formula, space group, theory, formation energy from the elements [eV per atom], measured
KLiZrF6 (potassium lithium zirconium fluoride), "P-31c, No. 163", GGA-PBE, -3.4, -
LiOsO3, P63, r²SCAN, -1.5, -
AgO (silver oxide), "R-3, No. 148", r²SCAN, -0.1, "Ag2O2 (P21/c): formation enthalpy = -5.8 kcal/mol, or -0.0629 eV/atom (298 K)"
MnVO3 (manganese vanadium oxide), "R-3, No. 148", r2SCAN+rVV10, -2.4, -
LuHf2N2 (lutetium hafnium nitride), "R-3m, No. 166", GGA-PBEsol, -1.6, -
Ba2FeNbO6 (barium iron niobium oxide), "Fm-3m, No. 225", r2SCAN+U, -2.9, -
CrMoSb2O6, "R3, No. 146", r²SCAN, -1.7, -
Cs3Ag2SnAs3, P-62m, r2SCAN+rVV10, -0.4, -
PbAcNi2O6 (lead actinium nickel oxide), "Fm-3m, No. 225", r²SCAN, -1.7, -
Ag3TaS4 (silver tantalum sulfide), "P-43m, No. 215", r²SCAN, -0.6, -
Rb3LaF6 (rubidium lanthanum fluoride), "R3, No. 146", r²SCAN, -3.5, -
Sr3InGeI5, "P3m1, No. 156", optB86b-vdW, -1.3, -